DFT results

Calculations on gamma-TiCu (+1% biaxial strain in the (100) plane, other dimensions held) with PET-OMat-S (machine-learned potential) yield a ΔE vs. the undeformed cell of 2.418 meV/atom and a mean in-plane stress (negative in compression) of 2.591 GPa.
Calculations on face-centered cubic silver (+1.5% uniaxial strain along [110]) with PBEsol (remark: doubtful) yield a ΔE vs. the undeformed cell of -0.067 meV/atom.
With HSE06, we obtain for W₃MoO₁₂ (No. 25) (+1.5% uniaxial strain along [010]) (remark: doubtful: it includes the strain energy of another functional's geometry) a ΔE vs. the undeformed cell of 4.743 meV/atom.
With PET-MAD-S 1.6 (machine-learned potential), we obtain for sphalerite zinc telluride (-1% biaxial strain in the (001) plane) a ΔE vs. the undeformed cell of 1.182 meV/atom and a mean in-plane stress (negative in compression) of -0.664 GPa.
With PBEsol, we obtain for CoNiSi₄ (No. 123) (+3% biaxial strain in the (001) plane, other dimensions held) (remark: doubtful) a ΔE vs. the undeformed cell of 24.88 meV/atom.
With PBE+D4, we obtain for zinc blende silicon carbide (-3% biaxial strain in the (110) plane) a ΔE vs. the undeformed cell of 34.04 meV/atom and a mean in-plane stress (negative in compression) of -18.53 GPa.
With Tersoff (force field), we obtain for orthorhombic tridymite (silica) (No. 20) (+1.5% uniaxial strain along [100], other dimensions held) a ΔE vs. the undeformed cell of 0.994 meV/atom and a σ (uniaxial, tension positive) of 1.333 GPa.
With PBE, we obtain for SiGe (No. 186) (+4.5% shear strain between [11-20] and [1-100]) a ΔE vs. the undeformed cell of 7.702 meV/atom and a σ_shear of 2.429 GPa.
With MEAM (force field), we obtain for rock salt titanium nitride (No. 225) (+1.5% uniaxial strain along [001]) a ΔE vs. the undeformed cell of 3.881 meV/atom and a σ (uniaxial, tension positive) of 8.526 GPa.
Calculations on BeZnS2 (R3m) (+2% biaxial strain in the (0001) plane) with MACE-MPA-0 (machine-learned potential) yield a ΔE vs. the undeformed cell of 6.910 meV/atom and a mean in-plane stress (negative in compression) of 3.130 GPa.
Calculations on WCu₅ (No. 182) (+3.6% shear strain between [1-100] and [11-20]) with CHGNet 0.3.0 (machine-learned potential) yield a ΔE vs. the undeformed cell of 1.051 meV/atom and a σ_shear of 0.789 GPa.
With PBE+D3(BJ), we obtain for BiInSb₂Te₆ (No. 8) (-1% uniaxial strain along [010]) a ΔE vs. the undeformed cell of 0.519 meV/atom and a σ (uniaxial, tension positive) of -0.481 GPa.